Ti3W2Zn (Cmmm) by PBEsol -> isotropic aggregate V_P 4.901 km s⁻¹, speed of sound (shear waves, polycrystal) 2.414 km s⁻¹, Θ_D (elastic) 324.8 K
NbIrCo4 (F-43m) by PET-OMat-S (machine-learned potential) -> isotropic aggregate V_P 5.190 km s⁻¹, speed of sound (shear waves, polycrystal) 2.745 km s⁻¹, Θ_D (elastic) 394.3 K
AlGaB2Sb3As (Pm) by SevenNet-l3i5 (machine-learned potential) -> isotropic aggregate V_P 4.275 km s⁻¹, speed of sound (shear waves, polycrystal) 2.243 km s⁻¹, Θ_D (elastic) 264.6 K
SrZn3O4 (Pm-3m) by MACE-MPA-0 (machine-learned potential) -> isotropic aggregate V_P 6.268 km s⁻¹, speed of sound (shear waves, polycrystal) 3.442 km s⁻¹, Θ_D (elastic) 494.8 K
Ru4ZrGe3 (Im-3m) by HSEsol -> isotropic aggregate V_P 6.151 km s⁻¹, speed of sound (shear waves, polycrystal) 3.199 km s⁻¹, Θ_D (elastic) 443.6 K
Ti3Cu (Pm-3n) by EAM (force field) -> isotropic aggregate V_P 5.010 km s⁻¹, speed of sound (shear waves, polycrystal) 2.248 km s⁻¹, Θ_D (elastic) 296.8 K
TiMnIrSn (F-43m) by LDA -> isotropic aggregate V_P 5.563 km s⁻¹, speed of sound (shear waves, polycrystal) 2.918 km s⁻¹, Θ_D (elastic) 400.8 K
Ir7In (Fm-3m) by PBEsol -> isotropic aggregate V_P 5.259 km s⁻¹, speed of sound (shear waves, polycrystal) 2.946 km s⁻¹, Θ_D (elastic) 399.7 K
Ba2ZrPdO6 (Fm-3m) by MACE-MPA-0+D3(BJ) (machine-learned potential) -> isotropic aggregate V_P 5.944 km s⁻¹, speed of sound (shear waves, polycrystal) 3.274 km s⁻¹, Θ_D (elastic) 449.9 K
TiV3Rh2Pt2 (Fmmm) by PBEsol -> isotropic aggregate V_P 5.813 km s⁻¹, speed of sound (shear waves, polycrystal) 3.110 km s⁻¹, Θ_D (elastic) 431.6 K
TiAlN2 (P4/mmm) by LDA -> isotropic aggregate V_P 10.74 km s⁻¹, speed of sound (shear waves, polycrystal) 6.493 km s⁻¹, Θ_D (elastic) 1037 K
Ga2Al2B3P7 (Imm2) by r2SCAN -> isotropic aggregate V_P 8.285 km s⁻¹, speed of sound (shear waves, polycrystal) 5.021 km s⁻¹, Θ_D (elastic) 651.0 K
CaZnAl (C2/m) by PBEsol -> isotropic aggregate V_P 5.377 km s⁻¹, speed of sound (shear waves, polycrystal) 3.181 km s⁻¹, Θ_D (elastic) 380.5 K
TiRuRhMg (F-43m) by PET-MAD-S 1.6 (machine-learned potential) -> isotropic aggregate V_P 5.697 km s⁻¹, speed of sound (shear waves, polycrystal) 3.148 km s⁻¹, Θ_D (elastic) 428.3 K
TiCu2Al3 (Pm) by PBEsol -> isotropic aggregate V_P 6.390 km s⁻¹, speed of sound (shear waves, polycrystal) 3.548 km s⁻¹, Θ_D (elastic) 487.4 K
Mn2Pt3Cu (P4/mmm) by PBEsol -> isotropic aggregate V_P 4.622 km s⁻¹, speed of sound (shear waves, polycrystal) 2.484 km s⁻¹, Θ_D (elastic) 345.5 K